Calculated properties

compound & symmetry & system & method & lowest optical phonon frequency at Γ (imaginary shown as negative) [cm^-1] & average ε$_∞$ & static refractive index n(0) averaged over directions & birefringence (n$_e$ − n$_o$) \\
\hline
AgZnPO4 & I-4 & +0.8% biaxial strain in the (001) plane & DFT-PBEsol & 68.69 & 3.158 & 1.777 & -0.018 \\